formula  symmetry  case  expt.  method  remark  result
Ni3N  P6322  +1% uniaxial strain along [1-100], other dimensions held  -  HSE06 hybrid DFT  -  electronic density of states near the Fermi level (within about 0.2 eV) 0.332 states/eV per atom
tetragonal Pt2SeS  P4/mmm  -  -  MVS  -  electronic density of states near the Fermi level (within about 0.2 eV) 0.463 states/eV per atom; average electron speed at the Fermi level 10.78 10⁵ m/s
TiZn2Al5  C2/m  +2% biaxial strain in the (010) plane  -  r2SCAN meta-GGA  -  electronic density of states near the Fermi level (within about 0.2 eV) 0.312 states/eV per atom; energy difference ΔE with respect to the unstrained lattice 7.412 meV/atom; ⟨σ_∥⟩ (tension positive) 3.538 GPa
trigonal ScNiCuAl  P-3m1  -  -  DFT (PBEsol)  -  electronic density of states near the Fermi level (within about 0.2 eV) 0.615 states/eV per atom; polycrystalline shear modulus in the Voigt-Reuss-Hill approximation 57.70 GPa; Hill Young's modulus E_H 149.7 GPa; elastic stiffness c11 221.1 GPa; elastic stiffness c12 88.77 GPa; elastic stiffness c13 76.48 GPa
Zr2Al3  Fdd2  -3% biaxial strain in the (001) plane, other dimensions held  -  DFT-LDA  -  electronic density of states near the Fermi level (within about 0.2 eV) 0.558 states/eV per atom
monoclinic W3Mo2Ru3  Pm  -  -  rSCAN  -  electronic density of states near the Fermi level (within about 0.2 eV) 0.972 states/eV per atom
tetragonal LaTa2Sn2  I4/mmm  on the lattice of LaTa2Ge2  -  rMS-RPBEl  -  electronic density of states near the Fermi level (within about 0.2 eV) 0.340 states/eV per atom
tetragonal BeCo2Si  P4/mmm  -  -  HSE12s  -  electronic density of states near the Fermi level (within about 0.2 eV) 0.243 states/eV per atom; average electron speed at the Fermi level 2.732 10⁵ m/s; polycrystalline shear modulus in the Voigt-Reuss-Hill approximation 163.3 GPa; Hill Young's modulus E_H 403.7 GPa; elastic stiffness c11 454.7 GPa; elastic stiffness c12 182.6 GPa
TiPdNiGa  F-43m  -  -  DFT-LDA  -  electronic density of states near the Fermi level (within about 0.2 eV) 0.807 states/eV per atom; average electron speed at the Fermi level 2.811 10⁵ m/s
InCuSn8  C222  on the lattice of CuAuSn8  -  DFT (PBEsol)  doubtful  electronic density of states near the Fermi level (within about 0.2 eV) 0.475 states/eV per atom
MnRu2PtNi4  P4/mmm  -  -  DFT (PBEsol)  -  electronic density of states near the Fermi level (within about 0.2 eV) 1.491 states/eV per atom; degree of spin polarisation around E_F 14.92 %; polycrystalline shear modulus in the Voigt-Reuss-Hill approximation 113.3 GPa; Hill Young's modulus E_H 294.9 GPa; elastic stiffness c11 353.4 GPa; elastic stiffness c12 194.5 GPa
cubic Cr6SnP  Pm-3  -  -  DFT (PBEsol)  -  electronic density of states near the Fermi level (within about 0.2 eV) 0.894 states/eV per atom; polycrystalline shear modulus in the Voigt-Reuss-Hill approximation 102.6 GPa; Hill Young's modulus E_H 260.0 GPa; elastic stiffness c11 337.5 GPa; elastic stiffness c12 110.9 GPa; elastic stiffness c44 96.00 GPa
monoclinic Sn3Te4  C2/m  at 4.5 GPa  -  mBEEF  -  electronic density of states near the Fermi level (within about 0.2 eV) 0.332 states/eV per atom
In3BP4  Imm2  -1.2% biaxial strain in the (001) plane  -  DFT (PBEsol)  -  electronic density of states near the Fermi level (within about 0.2 eV) 0.123 states/eV per atom; energy difference ΔE with respect to the unstrained lattice 1.741 meV/atom; ⟨σ_∥⟩ (tension positive) -0.844 GPa
rhombohedral BaCuF6  R-3m  -  -  DFT (PBEsol)  doubtful  electronic density of states near the Fermi level (within about 0.2 eV) 0.477 states/eV per atom; maximum local spin moment 0.500 μ_B
monoclinic V2Co3Pd  C2  -  -  SOGGA11  -  electronic density of states near the Fermi level (within about 0.2 eV) 1.518 states/eV per atom; degree of spin polarisation around E_F -34.71 %; maximum local spin moment 0.978 μ_B
orthorhombic LaNi4Co  Cmmm  -  -  r2SCAN meta-GGA  -  electronic density of states near the Fermi level (within about 0.2 eV) 0.713 states/eV per atom; degree of spin polarisation around E_F -56.43 %; maximum local spin moment 1.778 μ_B
orthorhombic Hf2SiGe  Pmmm  -  -  r2SCAN meta-GGA  -  electronic density of states near the Fermi level (within about 0.2 eV) 0.387 states/eV per atom; average electron speed at the Fermi level 5.314 10⁵ m/s
Co4Cu  R-3m  -  -  BEEF-vdW  -  electronic density of states near the Fermi level (within about 0.2 eV) 0.906 states/eV per atom; degree of spin polarisation around E_F -67.45 %; maximum local spin moment 1.619 μ_B
tetragonal CaCuBi  P4/nmm  -  -  WC  -  electronic density of states near the Fermi level (within about 0.2 eV) 0.148 states/eV per atom
tetragonal Mg3Y4Ga  P4/mmm  -  -  DFT (PBEsol)  -  electronic density of states near the Fermi level (within about 0.2 eV) 0.958 states/eV per atom
rhombohedral TaS2  R-3m  -1% uniaxial strain along [11-20]  -  r²SCAN+rVV10  -  electronic density of states near the Fermi level (within about 0.2 eV) 0.488 states/eV per atom; average electron speed at the Fermi level 5.430 10⁵ m/s
cubic Cd3HgTe4  Pm-3m  -  -  MS-PBEl  -  electronic density of states near the Fermi level (within about 0.2 eV) 0.429 states/eV per atom
orthorhombic MoOs3  Pmmn  on the lattice of CrOs3  -  r2SCAN meta-GGA  -  electronic density of states near the Fermi level (within about 0.2 eV) 0.690 states/eV per atom
Zr4HfSiN2  P-6m2  -  -  r²SCAN+rVV10  -  electronic density of states near the Fermi level (within about 0.2 eV) 0.554 states/eV per atom
monoclinic TaTi2W3Al2  C2  -  -  r2SCAN meta-GGA  -  electronic density of states near the Fermi level (within about 0.2 eV) 1.028 states/eV per atom
tetragonal AgSc2CSn  P4/mmm  -  -  r2SCAN meta-GGA  -  electronic density of states near the Fermi level (within about 0.2 eV) 0.360 states/eV per atom
trigonal VTi2SiC4  P3m1  -  -  WC  -  electronic density of states near the Fermi level (within about 0.2 eV) 0.452 states/eV per atom
B20 MnSi  P213  at 10 GPa  MnSi (cubic B20, P213) at ambient pressure: ordered moment = 0.4 μB (for Mn, helimagnetic ordered state)  v2-sregTM  -  electronic density of states near the Fermi level (within about 0.2 eV) 0.479 states/eV per atom; degree of spin polarisation around E_F -65.51 %; maximum local spin moment 1.043 μ_B
orthorhombic TiMo2TaSi4  Pmm2  -  -  vdW-DF3-opt1  doubtful  electronic density of states near the Fermi level (within about 0.2 eV) 0.449 states/eV per atom
Ir4CoAl5  P4/mmm  -1.2% biaxial strain in the (001) plane  -  DFT (PBEsol)  -  electronic density of states near the Fermi level (within about 0.2 eV) 0.315 states/eV per atom; energy difference ΔE with respect to the unstrained lattice 5.013 meV/atom; ⟨σ_∥⟩ (tension positive) -4.298 GPa; degree of spin polarisation around E_F 10.32 %
A15 Ti3Ir  Pm-3n  +2% uniaxial strain along [001]  -  r2SCAN meta-GGA  -  electronic density of states near the Fermi level (within about 0.2 eV) 1.219 states/eV per atom; energy difference ΔE with respect to the unstrained lattice 0.550 meV/atom; axial stress under uniaxial loading (tensile positive) 1.014 GPa